Compound  Symmetry  Functional  Mean distance from Te to its 4 nearest neighbours [Å]  Mean distance from Se to its 4 nearest neighbours [Å]
Ag2Al2TeSe3  C2  HSE06 hybrid DFT  2.691  2.548